{"formula": "CH₃ on Ru(10-15) with 0.6 p-cymene nm⁻² preadsorbed", "case": "1.69 nm² cell, cymene: p-cymene", "xc": "r2SCAN+rVV10//rev-vdW-DF2", "remark": "the same calculation in rev-vdW-DF2 missed its lab check on clean surfaces; the search may have missed a lower arrangement of the layer", "adsorption energy E_ads (negative = bound) [eV]": -2.57}
{"formula": "SiH4 adsorbed on Mo(110) precovered with 6.2 I per nm²", "case": "1.12 nm² cell", "xc": "RPBE//rev-vdW-DF2", "remark": "the same calculation in rev-vdW-DF2 missed its lab check on clean surfaces; the layer rearranges into a higher form than its reference, and a lower one may exist; it may split as it lands", "adsorption energy E_ads (negative = bound) [eV]": 0.50}